Calculated properties

compound; space group; system; functional; remark; result
tetragonal Mo-Pt-Ni compound MoPtNi2 (100) surface; I-4m2, no. 119; 3.6 Å film; BEEF-vdW; doubtful: it includes the strain energy of another functional's geometry; surface energy 2.4 J/m2
rhombohedral tin germanide (SnGe3); R-3, no. 148; -; HSE06 hybrid DFT; doubtful: it includes the strain energy of another functional's geometry; formation energy 0.2 eV/atom
tetragonal NbTi2CN2; I4/mmm, no. 139; neutral point defect Va_Ti, 30-atom cell, from the pure elements; DFT (PBEsol); -; formation energy 3.8 eV
cubic Bi-Pd compound Bi2Pd; Fm-3m, no. 225; -; HSE06 hybrid DFT; doubtful: it includes the strain energy of another functional's geometry; formation energy -0.3 eV/atom
monoclinic cadmium zinc oxide (Cd3Zn4O7); Cm, no. 8; neutral point defect Va_Zn (site 3 of 4), 28-atom cell; MS1; -; "net spin moment of the cell 2 μB; largest spin moment on one atom 0.412 μB"
tetragonal strontium gallium silicide (SrGaSi); I4_1md, no. 109; neutral point defect Va_Ga, 30-atom cell, from the pure elements; PET-OMat-S (machine-learned potential); -; formation energy 0.9 eV
tetragonal Sc-Ru-Ag compound Sc4RuAg3 (110) surface; P4/mmm, no. 123; 4.6 Å film; HSE06 hybrid DFT; -; work function 3.5 eV
titanite-type CaGe2O5; C2/c; Se substituting for Ge (6-fold site), 1 in 8; SevenNet-0+D3(BJ) (machine-learned potential); -; substitution energy 4.8 eV
orthorhombic Mn-Pd-Pt-Zn compound MnPd2Pt2Zn3; Pmmm, no. 47; -; HSE06 hybrid DFT; -; "density of states within about 0.4 eV of the Fermi level 0.179 states/eV per atom; spin polarisation near the Fermi level -5.71 %; shear modulus (Hill average) 65.61 GPa; Young's modulus (Hill average) 173.0 GPa; largest spin moment on one atom 4.438 μB; energy of mixing from MnPd4Zn3 and MnPt4Zn3 in the Pmmm structure -1.515 meV/atom"
trigonal Nb8CN3; P-3m1, no. 164; -; HSE06 hybrid DFT; -; density of states within about 0.4 eV of the Fermi level 0.332 states/eV per atom
rhombohedral Zn2SeTe; R3m, no. 160; neutral point defect Va_Te (site 1 of 4), 48-atom cell, from the pure elements; MACE-MPA-0 (machine-learned potential); -; formation energy 3.2 eV
tetragonal Rh-Ni-In compound Rh4NiIn5; P4/mmm, no. 123; point defect Al_In (site 1 of 3), 1 in 20; DFT (PBEsol); -; density of states within about 0.4 eV of the Fermi level 0.454 states/eV per atom
hexagonal Pd-In-Bi compound Pd6InBi2; P-62m, no. 189; -; DFT (PBEsol); -; lowest optical phonon at the zone centre (negative if imaginary) 37.98 cm⁻¹
monoclinic Ag2SiSe3 (010) surface; P2_1/c, no. 14; 3.4 Å film; r2SCAN meta-GGA; -; calculated band gap 2.1 eV
Au4Cu3In; Fmmm; -; DFT (PBEsol); -; volume 15 Å³/atom
SnZrO3; R-3; -; rVV10; -; electron effective mass 1.07 m_e
monoclinic MoCrY2CSi2; Cm, no. 8; -; PET-OMat-S (machine-learned potential); -; lowest optical phonon at the zone centre (negative if imaginary) 146.3 cm⁻¹
tetragonal titanium nitride (Ti4N5); I4/m, no. 87; (100)-oriented surface, 13.2 Å film; PET-OMAD-S (machine-learned potential); -; surface energy 1.7 J/m2
tetragonal barium magnesium arsenide (BaMg2As2); I4/mmm, no. 139; (100)-oriented surface, 17.2 Å film; r2SCAN meta-GGA; -; surface energy 1.0 J/m2
RuCoGaGe; F-43m; (110) surface, 6.2 Å film; r²SCAN+rVV10; -; density of states within about 0.2 eV of the Fermi level 0.661 states/eV per atom
orthorhombic niobium cobalt phosphide (NbCoP); Pnma, no. 62; (100)-oriented surface, 6.1 Å film; HSEsol; -; density of states within about 0.2 eV of the Fermi level 0.323 states/eV per atom
monoclinic W-Al compound WAl5; C2/c, no. 15; point defect Mo_W, 1 in 6; SevenNet-0 (machine-learned potential); -; substitution energy -0.5 eV
CaAu2SiSe4; I222; -; SOGGA; -; formation energy -0.6 eV/atom
tetragonal silver copper aluminum sulfide (AgCu2AlS4); I-42m, no. 121; point defect Cd_Al, 1 in 4; PBEsol+DMFT; -; "largest lasting moment of a d shell in the paramagnet 0.030 μB; largest instantaneous moment of a d shell 0.466 μB"
monoclinic yttrium hafnium zirconium nitride (YHf2Zr3N6); C2/m, no. 12; (100)-oriented surface, 13.7 Å film; HISS; -; calculated band gap 0.0 eV
orthorhombic Co-Pd-Ni compound Co5PdNi6 (010) surface; Cmmm, no. 65; 15.7 Å film; r2SCAN meta-GGA; doubtful; spin polarisation near the Fermi level -63.89 %
cubic Co-Ni compound Co3Ni (111) surface; Pm-3m, no. 221; 6.0 Å film; DFT (PBEsol); -; magnetic moment 1.5 μB/atom
hexagonal Sc2TeSe; P6_3/mmc, no. 194; point defect I_Te, 1 in 8; DFT-LDA; doubtful: it includes the strain energy of another functional's geometry; substitution energy 0.6 eV
CaRuIrSi2; I-4m2; -; PET-OMat-S (machine-learned potential); -; formation energy -0.8 eV/atom
Ba2Au5As3; P-4m2; neutral Au vacancy (site 4 of 4), 30-atom cell, from the pure elements; HSE06 hybrid DFT; doubtful: it includes the strain energy of another functional's geometry; formation energy 0.4 eV
Ca-In-Ga compound Ca3InGa; -; film with its surfaces parallel to the (001) planes, about 8 Å thick ({110} on the underlying tetragonal axes), with Li for the outermost Ca; HISS; -; work function 3.6 eV
MgCdS2; P-4m2; Zn substituting for Mg, 1 in 8; HSE06 hybrid DFT; -; "calculated widest gap near the Fermi level 3.062 eV; calculated gap between filled and empty levels 3.062 eV"